Relaxed structures from a DFT study of these cases:
- a regular Si-Si bond with added S near the interface of SiO2 on Si(001)
- a regular Si-Si bond near the interface of SiO2 on Si(001)

They can include metastable forms and reference structures, such as a clean host or a free molecule. Learned potentials proposed many of the starting structures, and made any amorphous part.

A periodic cell (H6O86SSi166, charge -2), relaxed in r2SCAN:
259
Lattice="12.1738 0 0 0 12.1738 0 -0.3008 0.1299 29.8115" pbc="T T T"
O 3.772 1.371 0.172
O 5.754 6.024 0.211
Si 9.346 11.239 0.184
Si 2.509 8.966 0.396
O 10.361 10.007 0.42
Si 2.217 0.927 0.525
Si 11.824 7.618 0.56
Si 5.249 1.899 0.669
Si 11.863 3.876 0.719
Si 4.267 5.524 0.736
Si 7.07 10.575 0.706
Si 9.507 3.226 0.824
Si 7.142 6.676 0.847
O 9.918 0.193 1.179
Si 2.281 10.988 1.666
Si 8.37 4.967 1.93
Si 3.435 7.366 1.906
Si 10.862 9.335 1.856
Si 6.062 0.104 1.962
Si 1.07 2.418 1.951
Si 12.074 5.839 1.976
Si 4.737 3.692 2.071
Si 7.027 8.637 2.115
Si 9.619 1.404 2.253
Si 0.44 10.389 3.122
Si 4.107 11.577 3.164
Si 2.855 3.111 3.337
Si 10.179 5.561 3.338
Si 1.675 6.655 3.3
Si 8.993 9.085 3.332
Si 6.586 4.32 3.36
Si 5.182 8.039 3.383
Si 7.753 0.721 3.46
Si 11.533 1.812 3.471
Si 3.482 1.216 4.597
Si 1.049 8.564 4.566
Si 10.83 3.711 4.691
Si 2.318 4.915 4.732
Si 5.932 6.178 4.672
Si 4.643 9.853 4.713
Si 8.395 10.971 4.671
Si 12.07 12.098 4.7
Si 7.153 2.53 4.785
Si 9.596 7.334 4.755
Si 1.711 0.598 6.033
Si 5.289 1.85 6.031
Si 11.456 7.97 6.033
Si 2.837 9.171 6.032
Si 6.545 10.376 6.029
Si 9.019 3.094 6.082
Si 0.474 4.318 6.063
Si 4.146 5.52 6.064
Si 7.752 6.732 6.073
Si 10.214 11.562 6.052
Si 5.955 0.038 7.385
Si 9.626 1.242 7.396
Si 1.093 2.457 7.374
Si 4.73 3.678 7.4
Si 8.392 4.912 7.432
Si 12.062 6.148 7.407
Si 3.521 7.358 7.391
Si 7.158 8.564 7.415
Si 10.825 9.76 7.431
Si 2.291 10.981 7.421
Si 7.79 0.644 8.746
Si 11.448 1.861 8.756
Si 2.91 3.071 8.752
Si 6.56 4.274 8.77
Si 10.235 5.524 8.767
Si 1.711 6.728 8.766
Si 5.347 7.936 8.775
Si 8.994 9.143 8.786
Si 0.472 10.394 8.786
Si 4.134 11.582 8.753
Si 12.057 0.059 10.138
Si 3.53 1.247 10.115
Si 7.205 2.463 10.131
Si 10.866 3.698 10.124
Si 2.336 4.898 10.128
Si 1.088 8.551 10.117
Si 4.753 9.77 10.128
Si 8.402 10.999 10.116
Si 5.956 6.097 10.151
Si 9.606 7.308 10.153
Si 1.716 0.656 11.498
Si 5.368 1.84 11.461
Si 9.035 3.1 11.482
Si 0.538 4.269 11.49
Si 4.14 5.49 11.533
Si 7.786 6.674 11.525
Si 11.449 7.919 11.479
Si 2.923 9.138 11.461
Si 6.581 10.392 11.477
Si 10.226 11.617 11.474
Si 9.659 1.291 12.833
Si -0.053 6.098 12.829
Si 7.168 8.545 12.805
Si 10.813 9.762 12.794
Si 2.309 10.961 12.788
Si 5.981 12.22 12.843
Si 1.164 2.477 12.909
Si 4.792 3.635 12.853
Si 8.431 4.865 12.935
Si 3.515 7.344 12.867
Si 8.973 9.185 14.149
Si 0.483 10.317 14.121
Si 4.125 11.546 14.148
Si 7.818 0.739 14.184
Si 11.479 1.874 14.232
Si 10.345 5.501 14.213
Si 5.357 7.973 14.188
Si 3.043 2.994 14.292
Si 6.562 4.22 14.291
Si 1.724 6.687 14.271
Si 5.973 6.157 15.511
Si 9.72 7.393 15.469
Si 8.364 11.058 15.462
Si -0.11 12.14 15.461
Si 3.582 1.098 15.646
Si 10.911 3.685 15.641
Si 2.509 4.875 15.602
Si 1.046 8.539 15.585
Si 4.758 9.779 15.575
Si 7.151 2.391 15.763
Si 7.94 6.577 16.672
Si 1.778 0.094 16.834
Si 6.426 10.933 16.786
Si 10.269 11.418 16.758
Si 8.887 3.55 16.904
Si 0.683 4.287 16.898
Si 11.254 8.458 16.921
Si 2.821 9.35 16.853
Si 5.543 1.052 17.004
Si 4.301 5.558 17.034
O 8.295 5.061 17.192
O 10.722 9.943 17.326
O 2.314 10.813 17.384
O 0.37 5.766 17.517
H 4.802 4.352 17.763
H 10.016 0.128 17.929
O 7.833 7.618 17.933
O 1.294 0.779 18.238
O 1.046 3.375 18.221
O 3.06 8.415 18.206
O 6.862 10.164 18.192
O 9.249 3.094 18.448
O 11.394 7.829 18.434
Si 4.138 7.284 18.672
Si 11.757 6.31 18.807
Si 7.012 8.679 18.817
O 10.412 5.457 19.016
O 5.528 8.067 19
Si 1.61 2.119 19.061
Si 4.635 1.383 19.2
O 3.221 2.228 19.271
Si 9.695 4.141 19.605
O 4.355 12.062 19.821
O 0.558 6.213 20.082
O 5.661 2.156 20.206
O 3.728 6.695 20.164
O 7.828 8.838 20.203
O 0.823 1.996 20.479
O 10.77 3.401 20.526
O 8.433 4.65 20.453
H 2.19 11.021 20.657
O 6.095 5.719 20.809
O 8.066 1.509 21.079
H 2.404 7.974 21.066
Si 3.533 11.412 21.075
O 10.64 0.865 21.193
Si 11.574 2.203 21.211
O 8.723 11.173 21.154
Si 4.732 6.353 21.408
Si 6.608 2.05 21.509
Si 7.303 4.938 21.54
Si 8.175 9.696 21.521
Si 0.602 6.82 21.572
O 4.321 10.116 21.645
Si 9.143 0.46 21.68
O 1.698 7.997 21.721
O 11.306 7.413 21.889
O 6.77 3.53 22.145
O 5.099 7.702 22.207
O 3.443 0.343 22.262
O 4.061 5.252 22.383
O 9.332 9.014 22.395
O 6.818 9.771 22.392
O 5.956 1.071 22.636
O 0.89 5.583 22.576
Si 5.299 9.257 22.588
O 11.821 2.672 22.742
O 7.807 5.86 22.777
Si 10.507 8.159 23.063
Si 4.445 1.139 23.24
O 4.011 2.69 23.204
O 9.999 4.581 23.195
O 9.036 0.559 23.299
Si 3.945 4.231 23.635
Si 11.034 3.533 23.862
Si 8.999 5.67 23.857
O 11.584 9.038 23.915
Si 1.149 5.289 24.138
O 9.803 7.063 24.05
O 4.979 9.438 24.173
O 2.502 4.447 24.321
O 11.361 0.308 24.38
Si 9.893 0.952 24.608
O 4.394 0.481 24.728
O -0.06 4.373 24.729
O 10.131 2.546 24.77
O 5.083 4.526 24.753
O 1.836 12.153 24.835
O 1.26 6.695 24.908
O 4.949 7.069 25.202
O 8.446 5.119 25.265
Si 5.528 8.561 25.429
O 7.162 8.589 25.406
O 9.764 9.812 25.411
Si 11.364 9.453 25.48
Si 0.347 12.239 25.465
Si 3.175 0.151 25.75
O 9.167 0.444 25.939
Si 5.029 5.636 25.938
O -0.013 10.757 26.046
Si 8.446 9.233 26.172
Si 1.177 7.417 26.355
O -0.24 8.221 26.396
O 0.39 1.347 26.484
O 2.365 8.51 26.462
O 2.977 1.416 26.75
Si 7.823 4.931 26.745
O 3.298 11.018 26.687
O 3.739 5.325 26.849
O 6.386 5.673 26.809
O 4.915 9.069 26.843
O 9.219 8.03 26.925
O 7.806 10.543 26.898
O 7.461 3.397 27.093
Si 3.392 9.496 27.235
Si 8.394 12.025 27.218
Si 1.598 1.955 27.431
O 1.771 3.58 27.538
O 1.351 6.228 27.461
O 7.235 0.883 27.678
Si 2.448 5.053 27.789
O 8.892 5.559 27.812
Si 9.212 7.104 28.246
Si 7.244 2.373 28.336
O 9.384 11.855 28.473
O 1.246 1.255 28.846
O 3.083 9.38 28.822
H -0.179 4.256 29.13
O 10.576 7.258 29.091
S 7.533 7.994 29.055
O 5.847 2.504 29.163
O 8.506 2.655 29.3
O 2.969 5.206 29.309
H 5.982 10.531 29.267
O 0.741 8.445 29.762

A periodic cell (H6O86SSi166), relaxed in r2SCAN:
259
Lattice="12.1738 0 0 0 12.1738 0 -0.3008 0.1299 29.8115" pbc="T T T"
Si 9.321 11.279 0.138
O 3.834 1.446 0.185
O 5.83 6.058 0.217
Si 11.877 7.753 0.448
Si 2.617 9.021 0.44
O 10.343 10.054 0.394
Si 2.283 0.975 0.519
Si 7.084 10.567 0.621
Si 5.322 1.98 0.652
Si 4.345 5.533 0.738
Si 11.813 3.881 0.793
Si 7.239 6.449 0.997
Si 9.476 3.238 1.066
O 9.887 0.194 1.178
Si 2.351 11.035 1.689
Si 10.911 9.408 1.816
Si 6.106 0.106 1.909
Si 12.007 5.924 1.889
Si 3.484 7.359 1.907
Si 7.18 8.586 1.944
Si 1.077 2.422 1.963
Si 4.773 3.703 2.126
Si 9.639 1.334 2.332
Si 8.258 4.817 2.344
Si 0.492 10.417 3.119
Si 4.177 11.586 3.163
Si 2.868 3.106 3.348
Si 1.666 6.653 3.253
Si 5.316 7.987 3.294
Si 9.06 9.056 3.299
Si 10.214 5.554 3.413
Si 7.758 0.646 3.491
Si 11.577 1.762 3.5
Si 6.492 4.17 3.629
Si 1.074 8.56 4.542
Si 3.514 1.202 4.608
Si 4.73 9.803 4.646
Si 10.866 3.674 4.714
Si 2.308 4.92 4.714
Si 5.94 6.163 4.726
Si 8.422 10.905 4.675
Si 12.11 12.071 4.738
Si 9.628 7.336 4.783
Si 7.139 2.373 4.918
Si 1.75 0.574 6.048
Si 11.491 7.975 6.04
Si 2.892 9.148 5.975
Si 6.575 10.332 6.034
Si 5.265 1.77 6.119
Si 9.042 3.053 6.1
Si 0.497 4.292 6.075
Si 4.127 5.524 6.075
Si 7.78 6.719 6.092
Si 10.235 11.53 6.054
Si 9.65 1.205 7.411
Si 1.117 2.433 7.387
Si 4.73 3.664 7.412
Si 8.406 4.883 7.436
Si 12.072 6.13 7.407
Si 3.515 7.351 7.405
Si 7.174 8.534 7.442
Si 10.847 9.745 7.446
Si 2.331 10.939 7.41
Si 5.953 12.135 7.435
Si 7.802 0.616 8.752
Si 11.47 1.836 8.762
Si 2.921 3.057 8.77
Si 6.568 4.257 8.773
Si 10.246 5.508 8.767
Si 1.713 6.718 8.776
Si 5.35 7.916 8.789
Si 9.013 9.128 8.797
Si 0.502 10.376 8.782
Si 4.14 11.526 8.791
Si 3.539 1.221 10.111
Si 7.208 2.441 10.123
Si 10.874 3.677 10.12
Si 2.34 4.884 10.132
Si 1.091 8.536 10.122
Si 8.412 10.979 10.124
Si -0.096 12.21 10.138
Si 5.957 6.074 10.15
Si 9.611 7.288 10.156
Si 4.754 9.73 10.156
Si 1.726 0.641 11.501
Si 5.371 1.824 11.458
Si 9.037 3.089 11.476
Si 0.539 4.261 11.492
Si 4.141 5.476 11.537
Si 7.786 6.663 11.524
Si 11.45 7.912 11.481
Si 2.917 9.113 11.476
Si 6.587 10.373 11.483
Si 10.237 11.607 11.475
Si 9.662 1.284 12.829
Si -0.055 6.09 12.826
Si 7.166 8.529 12.811
Si 10.808 9.751 12.793
Si 2.308 10.945 12.791
Si 5.975 12.203 12.84
Si 1.17 2.466 12.905
Si 4.789 3.619 12.857
Si 8.422 4.85 12.931
Si 3.509 7.325 12.879
Si 8.969 9.178 14.143
Si 0.477 10.312 14.114
Si 4.122 11.535 14.146
Si 7.812 0.73 14.163
Si 11.48 1.883 14.219
Si 10.334 5.502 14.195
Si 5.353 7.958 14.19
Si 3.038 2.994 14.295
Si 6.556 4.21 14.291
Si 1.715 6.68 14.27
Si 8.355 11.055 15.445
Si -0.118 12.143 15.443
Si 5.961 6.143 15.516
Si 9.7 7.383 15.461
Si 3.583 1.088 15.639
Si 10.92 3.701 15.628
Si 2.503 4.876 15.606
Si 1.031 8.532 15.578
Si 4.753 9.766 15.568
Si 7.139 2.375 15.746
Si 7.929 6.56 16.679
Si 10.259 11.426 16.744
Si 1.77 0.097 16.818
Si 2.808 9.342 16.84
Si 6.425 10.918 16.778
Si 8.893 3.526 16.866
Si 0.682 4.315 16.918
Si 11.233 8.45 16.907
Si 5.535 1.039 17.005
Si 4.288 5.561 17.045
O 8.287 5.03 17.149
O 10.708 9.943 17.278
O 2.305 10.812 17.342
O 0.407 5.787 17.566
H 4.774 4.336 17.75
H 10.008 0.134 17.915
O 7.821 7.588 17.944
O 1.283 0.776 18.214
O 1.051 3.363 18.197
O 3.038 8.414 18.186
O 6.882 10.147 18.168
O 9.287 3.044 18.383
O 11.339 7.829 18.415
Si 4.12 7.299 18.68
Si 11.725 6.324 18.826
Si 7.01 8.67 18.821
Si 1.613 2.11 19.045
O 10.399 5.428 18.956
O 5.51 8.088 18.976
Si 4.632 1.359 19.21
O 3.225 2.213 19.238
Si 9.688 4.106 19.548
O 4.341 12.041 19.822
O 0.449 6.29 20.149
O 5.664 2.139 20.192
O 3.696 6.734 20.17
O 7.82 8.841 20.204
O 8.366 4.594 20.305
O 0.826 1.995 20.452
O 10.758 3.395 20.491
O 6.052 5.734 20.727
H 2.137 11.087 20.651
O 8.065 1.519 21.084
H 2.409 8.041 21.066
O 8.734 11.181 21.132
Si 3.487 11.433 21.086
O 10.646 0.876 21.181
Si 11.58 2.211 21.188
Si 7.281 4.949 21.419
Si 4.724 6.378 21.397
Si 6.606 2.066 21.507
Si 8.133 9.729 21.518
Si 0.572 6.95 21.616
Si 9.15 0.468 21.668
O 1.666 8.133 21.671
O 4.217 10.115 21.682
O 11.317 7.577 22.02
O 6.758 3.568 22.094
O 3.428 0.393 22.244
O 5.111 7.725 22.193
O 6.743 9.865 22.322
O 4.074 5.276 22.377
O 9.219 9.036 22.466
O 5.945 1.112 22.647
O 0.929 5.716 22.601
O 7.867 5.919 22.571
Si 5.26 9.288 22.585
O 11.869 2.712 22.699
O 10.057 4.628 23.078
Si 4.428 1.173 23.24
O 3.994 2.723 23.224
Si 10.405 8.227 23.169
O 9.064 0.563 23.287
Si 3.953 4.268 23.64
Si 8.983 5.661 23.712
Si 11.071 3.593 23.796
O 9.731 7.049 24.072
O 11.323 9.176 24.115
Si 1.171 5.368 24.151
O 5.002 9.462 24.183
O 2.52 4.518 24.335
O 11.394 0.338 24.386
Si 9.934 1.011 24.567
O 4.357 0.487 24.714
O 10.158 2.607 24.693
O -0.05 4.437 24.69
O 5.105 4.562 24.746
O 1.801 12.068 24.929
O 8.283 4.974 24.991
O 1.292 6.749 24.967
O 4.879 7.109 25.184
Si 5.498 8.579 25.452
Si 0.309 12.235 25.535
O 7.126 8.62 25.579
Si 11.257 9.448 25.717
Si 3.17 0.161 25.77
O 9.233 0.521 25.919
Si 5.055 5.681 25.918
O 9.666 9.525 26.012
O -0.162 10.812 26.189
Si 1.217 7.446 26.421
O 0.383 1.376 26.517
O -0.215 8.206 26.494
O 2.356 8.587 26.544
Si 7.942 5.208 26.55
Si 8.155 9.403 26.564
O 2.977 1.459 26.729
O 6.452 5.827 26.717
O 7.546 10.886 26.794
O 3.359 11.075 26.759
O 3.821 5.318 26.89
O 4.914 9.073 26.881
O 9.136 6.265 26.977
Si 8.34 12.253 27.17
O 7.779 3.794 27.326
Si 3.42 9.55 27.287
Si 1.609 1.987 27.43
O 1.441 6.258 27.522
O 7.32 1.247 27.603
O 1.789 3.609 27.566
Si 2.516 5.057 27.811
O 8.336 8.589 27.968
Si 9.281 7.296 28.245
Si 7.354 2.66 28.406
O 9.29 11.916 28.433
O 10.741 7.693 28.836
O 1.298 1.276 28.857
O 3.187 9.447 28.887
O 5.905 2.708 29.184
H 11.839 4.16 29.159
H 6.009 10.484 29.182
O 3.05 5.165 29.34
O 8.52 2.706 29.512
S 8.591 5.982 29.671
O 0.859 8.519 29.795

A periodic cell (H6O86SSi166, charge +1, net moment 1 μB), relaxed in r2SCAN:
259
Lattice="12.1738 0 0 0 12.1738 0 -0.3008 0.1299 29.8115" pbc="T T T"
O 5.658 5.632 0.013
Si 9.413 11.338 0.115
O 3.804 1.386 0.174
Si 2.521 8.981 0.381
O 10.308 10.026 0.431
Si 2.248 0.937 0.493
Si 4.132 5.362 0.65
Si 7.121 10.874 0.64
Si 5.244 1.969 0.707
Si 11.921 3.91 0.719
Si 11.839 7.679 0.65
Si 9.588 3.222 0.852
O 10.063 0.252 1.108
Si 6.782 6.199 1.071
Si 2.348 11.001 1.655
Si 3.488 7.311 1.777
Si 1.098 2.413 1.944
Si 10.934 9.447 1.865
Si 6.076 0.223 2.008
Si 12.116 5.857 1.998
Si 7.309 8.944 1.952
Si 4.695 3.688 2.148
Si 8.381 4.815 2.056
Si 9.71 1.386 2.251
Si 5.466 7.835 3.033
Si 0.533 10.43 3.127
Si 4.175 11.534 3.157
Si 1.772 6.634 3.289
Si 2.853 3.054 3.394
Si 6.598 4.188 3.445
Si 10.221 5.552 3.366
Si 9.146 9.128 3.37
Si 7.838 0.699 3.46
Si 11.595 1.802 3.49
Si 1.119 8.552 4.534
Si 4.812 9.705 4.533
Si 3.528 1.152 4.619
Si 6.028 6.124 4.638
Si 10.867 3.694 4.71
Si 2.361 4.896 4.745
Si 8.458 10.97 4.697
Si -0.044 12.097 4.722
Si 7.198 2.434 4.848
Si 9.651 7.323 4.767
Si 2.967 9.12 5.927
Si 4.211 5.513 6.038
Si 11.526 7.962 6.022
Si 6.591 10.329 5.988
Si 1.765 0.568 6.055
Si 5.317 1.791 6.057
Si 9.063 3.074 6.103
Si 0.512 4.311 6.069
Si 7.805 6.718 6.071
Si 10.277 11.555 6.067
Si 9.672 1.224 7.413
Si 1.134 2.441 7.378
Si 4.781 3.66 7.39
Si 8.431 4.897 7.438
Si -0.076 6.135 7.412
Si 3.568 7.336 7.374
Si 7.204 8.543 7.412
Si 10.877 9.74 7.427
Si 2.376 10.916 7.377
Si 5.98 12.147 7.387
Si 7.82 0.613 8.735
Si 2.952 3.068 8.744
Si 11.493 1.847 8.762
Si 6.598 4.258 8.772
Si 10.27 5.517 8.77
Si 1.757 6.716 8.757
Si 5.385 7.925 8.77
Si 9.04 9.129 8.779
Si 0.541 10.359 8.759
Si 4.169 11.543 8.761
Si 3.559 1.23 10.093
Si 7.23 2.438 10.118
Si 10.894 3.683 10.122
Si 2.369 4.886 10.121
Si 5.98 6.082 10.142
Si 1.121 8.528 10.112
Si 4.782 9.743 10.134
Si 8.433 10.98 10.11
Si -0.069 12.204 10.115
Si 9.631 7.296 10.154
Si 1.743 0.648 11.487
Si 5.388 1.83 11.452
Si 9.056 3.088 11.475
Si 0.563 4.267 11.486
Si 4.164 5.484 11.531
Si 7.806 6.669 11.521
Si 11.474 7.912 11.478
Si 2.943 9.122 11.46
Si 6.608 10.382 11.476
Si 10.261 11.607 11.458
Si 9.677 1.279 12.824
Si -0.041 6.087 12.831
Si 7.182 8.537 12.807
Si 10.829 9.756 12.784
Si 2.328 10.951 12.778
Si 5.991 12.212 12.841
Si 1.178 2.47 12.901
Si 4.804 3.624 12.856
Si 8.437 4.853 12.928
Si 3.524 7.334 12.87
Si 8.986 9.188 14.137
Si 0.498 10.318 14.105
Si 4.132 11.543 14.144
Si 7.827 0.741 14.171
Si 11.485 1.884 14.221
Si 10.344 5.496 14.205
Si 5.362 7.972 14.183
Si 3.045 2.998 14.291
Si 6.572 4.219 14.291
Si 1.731 6.684 14.27
Si 8.361 11.06 15.45
Si -0.104 12.143 15.439
Si 5.965 6.157 15.506
Si 9.72 7.393 15.456
Si 3.581 1.093 15.638
Si 10.902 3.686 15.649
Si 2.503 4.872 15.611
Si 1.047 8.54 15.574
Si 4.759 9.777 15.569
Si 7.15 2.391 15.761
Si 7.932 6.596 16.664
Si 10.27 11.433 16.739
Si 1.77 0.1 16.833
Si 2.819 9.346 16.849
Si 6.424 10.935 16.785
Si 8.874 3.557 16.928
Si 0.665 4.303 16.913
Si 11.252 8.462 16.909
Si 5.532 1.061 17.002
Si 4.297 5.557 17.036
O 8.279 5.071 17.149
O 10.72 9.952 17.277
O 2.312 10.816 17.353
O 0.354 5.781 17.526
H 4.797 4.333 17.732
H 10.024 0.151 17.903
O 7.833 7.641 17.915
O 1.268 0.78 18.225
O 1.01 3.368 18.21
O 3.05 8.405 18.189
O 6.857 10.171 18.184
O 11.38 7.849 18.42
O 9.197 3.134 18.48
Si 4.13 7.283 18.678
Si 11.727 6.33 18.815
Si 7.005 8.686 18.818
O 10.37 5.488 18.992
O 5.52 8.07 18.973
Si 1.579 2.119 19.061
Si 4.605 1.396 19.198
O 3.191 2.237 19.235
Si 9.67 4.184 19.634
O 4.327 12.07 19.793
O 0.504 6.246 20.102
O 5.615 2.191 20.191
O 3.723 6.692 20.162
O 7.804 8.843 20.207
O 0.796 2.002 20.476
O 10.778 3.45 20.514
O 8.444 4.703 20.526
H 2.154 11.026 20.604
O 6.096 5.75 20.844
O 8.008 1.515 21.033
Si 3.485 11.431 21.046
O 10.593 0.902 21.149
H 2.374 7.999 21.086
O 8.697 11.185 21.134
Si 11.542 2.226 21.203
Si 4.718 6.369 21.424
Si 6.563 2.061 21.495
Si 8.137 9.719 21.522
Si 9.101 0.484 21.637
Si 7.283 4.953 21.595
Si 0.561 6.852 21.595
O 4.272 10.15 21.649
O 1.67 8.015 21.742
O 11.276 7.459 21.935
O 6.739 3.53 22.149
O 3.37 0.388 22.206
O 5.057 7.733 22.206
O 4.05 5.268 22.399
O 9.275 9.037 22.419
O 6.772 9.805 22.381
O 5.891 1.08 22.609
O 0.843 5.604 22.588
Si 5.256 9.289 22.582
O 11.764 2.684 22.741
O 7.734 5.838 22.884
Si 10.448 8.19 23.096
Si 4.378 1.153 23.204
O 3.954 2.706 23.214
O 8.989 0.612 23.253
O 9.936 4.598 23.278
Si 3.908 4.246 23.645
Si 11 3.541 23.88
Si 8.953 5.701 23.94
O 11.475 9.081 23.994
Si 1.103 5.308 24.146
O 9.752 7.096 24.089
O 4.939 9.457 24.173
O 2.474 4.501 24.339
O 11.279 0.251 24.376
Si 9.842 0.966 24.568
O 4.303 0.456 24.676
O -0.081 4.366 24.741
O 10.12 2.542 24.791
O 5.03 4.52 24.794
O 1.733 12.086 24.831
O 1.166 6.71 24.937
O 4.816 7.07 25.172
O 8.459 5.254 25.42
Si 5.428 8.546 25.421
O 7.065 8.563 25.495
Si 0.252 12.178 25.473
Si 11.243 9.422 25.567
O 9.632 9.695 25.575
Si 3.094 0.125 25.7
O 9.069 0.473 25.88
Si 4.92 5.656 25.943
O -0.138 10.731 26.117
Si 8.241 9.327 26.303
Si 1.062 7.403 26.389
O 0.297 1.282 26.5
O 11.794 8.17 26.473
O 2.229 8.519 26.517
O 2.9 1.398 26.695
O 3.241 11.011 26.662
Si 7.721 5.091 26.84
O 6.267 5.782 26.831
O 4.818 9.029 26.846
O 3.652 5.332 26.888
O 7.59 10.702 26.86
O 7.436 3.551 27.209
Si 3.308 9.498 27.215
Si 8.321 12.114 27.18
Si 1.523 1.921 27.38
O 1.643 3.548 27.441
O 1.252 6.208 27.492
O 8.801 8.355 27.46
O 7.238 1.006 27.729
Si 2.324 4.997 27.749
O 8.637 5.789 28.026
Si 7.264 2.478 28.4
O 9.384 11.855 28.377
Si 9.035 7.256 28.571
O 1.251 1.26 28.842
O 3.06 9.422 28.82
H -0.153 4.271 29.121
O 5.892 2.601 29.267
O 8.567 2.693 29.335
O 2.783 5.005 29.311
O 10.458 7.344 29.282
H 6.025 10.634 29.253
S 7.325 7.959 29.773
O 0.736 8.468 29.794
